Simulation summary

| formula | system | method | remark | zero-point correction to the adsorption energy before reaction [eV] | zero-point vibrational energy correction to the overall reaction energy, separated reactants to separated products [eV] |
|---|---|---|---|---|---|
| Si(111) with every top Si atom bearing a single H | etch step (*Si)GeBr3 + Br(g) → *Si• + GeBr4(g) (Br• breaking the last Ge-Si back bond, from the Ge side), 1.15 nm^2 surface supercell | r²SCAN+rVV10 | without the halogen atom's spin-orbit coupling | 0.01 | 0.00 |